Crystal & Symmetry & Method & Remark & Formation energy [eV per atom] \\
\hline
MgLu3N & Pm-3m & GGA-PBEsol & - & -0.76 \\
GaIn$_6$P$_4$As$_3$ & R3m & r2SCAN+D3(BJ)-ATM & - & -0.37 \\
Mn2OsSi & Pmmm & PET-OMat-S (machine-learned potential) & - & -0.25 \\
ZnMg$_2$CdSeTe$_3$ & Amm2 & vdW-DF3-opt1 & doubtful: it includes the strain energy of another functional's geometry & -0.66 \\